{"compound": "amorphous In-Ga-Zn oxide (In:Ga:Zn = 1:1:2)", "system": "O atom (bonded to 1 Ga and 3 Zn; 3.40 Å from the defect) at an O vacancy holding one H (charge +1; as H on metal; the missing O was bonded to 1 In and 2 Zn; nearest metals Zn at 1.8 Å, Zn at 1.9 Å, In at 2.8 Å, Zn at 2.8 Å and Zn at 3.3 Å)", "method": "LAK on r2SCAN geometries", "remark": "such values missed their lab check; a learned potential made the glass; the sign means little, as η is near 1", "quadrupole coupling C_Q of ¹⁷O [MHz]": 2.73}
{"compound": "amorphous indium gallium oxide with an atomic In:Ga ratio of 1:1", "system": "O atom (bonded to 2 In and 2 Ga at 1.89 to 2.15 Å), pristine, quenched model 2", "method": "LAK on r2SCAN geometries", "remark": "such values missed their lab check; a learned potential made the glass", "quadrupole coupling C_Q of ¹⁷O [MHz]": 1.46}
{"compound": "amorphous indium gallium zinc oxide with an atomic ratio of In:Ga:Zn = 1:3:6", "system": "O atom (bonded to 1 Ga and 2 Zn; 3.90 Å from the defect) at an O vacancy holding one H (charge +1; as H on metal; the missing O was bonded to 2 Ga and 1 Zn; nearest metals Ga at 1.8 Å, Zn at 2.3 Å, Ga at 2.3 Å, Zn at 3.1 Å and Ga at 3.1 Å)", "method": "HSE06 on r2SCAN geometries", "remark": "such values missed their lab check; a learned potential made the glass; the sign means little, as η is near 1", "quadrupole coupling C_Q of ¹⁷O [MHz]": -4.61}
{"compound": "amorphous indium gallium zinc oxide with an atomic ratio of In:Ga:Zn = 2:1:1", "system": "O atom (bonded to 2 In and 2 Ga; 3.24 Å from the defect) at interstitial H (charge -1; as a hydroxyl; nearest metals In at 2.8 Å, In at 2.8 Å, In at 2.9 Å, In at 3.0 Å and In at 3.1 Å)", "method": "HSE06 on r2SCAN geometries", "remark": "such values missed their lab check; a learned potential made the glass; it may ionize in a larger cell; metals trap two of the electrons, and in HSE06 such forms are almost never as stable as charge +1; includes a lasting rearrangement of the glass", "quadrupole coupling C_Q of ¹⁷O [MHz]": 4.37}
{"compound": "amorphous In-Ga-Zn oxide (In:Ga:Zn = 1:3:2)", "system": "O atom (bonded to 1 In, 1 Ga and 1 Zn; 3.21 Å from the defect) at interstitial H (charge -1; as H on metal; nearest metals In at 1.7 Å, Zn at 1.9 Å, Ga at 2.3 Å, Ga at 2.9 Å and In at 3.3 Å)", "method": "r²SCAN", "remark": "such values missed their lab check; a learned potential made the glass; usually not the lowest form at this charge", "quadrupole coupling C_Q of ¹⁷O [MHz]": 4.48, "field-gradient asymmetry η": 0.32}
{"compound": "a-InGaZnO4 at a low density of 5.24 g/cm³", "system": "O atom (bonded to 2 Ga and 2 Zn; 3.87 Å from the defect) at an O vacancy (charge +2; the missing O was bonded to 1 Ga and 3 Zn; nearest metals Zn at 1.8 Å, Ga at 2.0 Å, Zn at 2.8 Å, Zn at 2.8 Å and In at 3.5 Å)", "method": "LAK on r2SCAN geometries", "remark": "such values missed their lab check; a learned potential made the glass; includes a lasting rearrangement of the glass", "quadrupole coupling C_Q of ¹⁷O [MHz]": 2.56}
{"compound": "amorphous indium zinc oxide with an atomic In:Zn ratio of 1:3", "system": "O atom (bonded to 1 In and 3 Zn; 2.70 Å from the defect) at interstitial H (charge -1; as a hydroxyl; nearest metals Zn at 2.4 Å, Zn at 2.5 Å, Zn at 2.6 Å, Zn at 2.6 Å and Zn at 2.7 Å)", "method": "HSE06 on r2SCAN geometries", "remark": "such values missed their lab check; a learned potential made the glass; it may ionize in a larger cell; metals trap two of the electrons, and in HSE06 such forms are almost never as stable as charge +1", "quadrupole coupling C_Q of ¹⁷O [MHz]": -1.70}
{"compound": "amorphous indium gallium oxide with an atomic In:Ga ratio of 1:2", "system": "O atom (bonded to 1 In and 2 Ga; 2.88 Å from the defect) at interstitial H (charge -1; as H on metal; nearest metals Ga at 1.5 Å, In at 3.0 Å, In at 3.0 Å, Ga at 3.1 Å and Ga at 3.2 Å)", "method": "LAK on r2SCAN geometries", "remark": "such values missed their lab check; a learned potential made the glass; usually not the lowest form at this charge", "quadrupole coupling C_Q of ¹⁷O [MHz]": 4.61}
{"compound": "amorphous In-Ga-Zn oxide (In:Ga:Zn = 3:1:1)", "system": "O atom (bonded to 2 Ga and 1 Zn; 2.61 Å from the defect) at interstitial H (charge -1; as a hydroxyl; nearest metals Zn at 2.3 Å, Zn at 2.4 Å, Ga at 2.5 Å, Ga at 2.6 Å and In at 2.6 Å)", "method": "LAK on r2SCAN geometries", "remark": "such values missed their lab check; a learned potential made the glass; it may ionize in a larger cell; metals trap two of the electrons, and in HSE06 such forms are almost never as stable as charge +1", "quadrupole coupling C_Q of ¹⁷O [MHz]": 4.50}
{"compound": "amorphous indium gallium zinc oxide with an atomic ratio of In:Ga:Zn = 10:1:1", "system": "O atom (bonded to 3 In and 1 Ga at 1.89 to 2.29 Å), pristine, quenched model 2", "method": "HSE06 on r2SCAN geometries", "remark": "such values missed their lab check; a learned potential made the glass", "quadrupole coupling C_Q of ¹⁷O [MHz]": -2.14}
{"compound": "amorphous In-Ga-Zn oxide (In:Ga:Zn = 5:1:6)", "system": "O atom (bonded to 1 In and 2 Ga at 1.85 to 2.17 Å), defect-free, quenched sample 3", "method": "r²SCAN", "remark": "such values missed their lab check; a learned potential made the glass", "quadrupole coupling C_Q of ¹⁷O [MHz]": 5.67, "field-gradient asymmetry η": 0.17}
{"compound": "amorphous In-Ga-Zn oxide (In:Ga:Zn = 4:2:3)", "system": "O atom (of a hydroxyl; neighbours Zn at 2.02 Å (which has 3 O), Zn at 2.06 Å (5 O), In at 2.29 Å (5 O); H at 0.978 Å; 0.98 Å from the defect) at interstitial H (charge -1; as a hydroxyl; nearest metals Zn at 2.3 Å, Zn at 2.3 Å, Zn at 2.5 Å, In at 2.7 Å and In at 3.1 Å)", "method": "HSE06 on r2SCAN geometries", "remark": "such values missed their lab check; a learned potential made the glass; it may ionize in a larger cell; metals trap two of the electrons, and in HSE06 such forms are almost never as stable as charge +1", "quadrupole coupling C_Q of ¹⁷O [MHz]": -5.02, "field-gradient asymmetry η": 0.25}